Computed values

Q: What does HSE06+SOC give for conduction-band electrons in triclinic C18H26K2N2O4S4 (P-1)?
A: The highest power factor over relaxation time (300 K) is 7.6 ×10¹⁰ W/(m K² s), the highest power factor over relaxation time (600 K) is 7.4 ×10¹⁰ W/(m K² s) and the highest power factor over relaxation time (900 K) is 7.1 ×10¹⁰ W/(m K² s).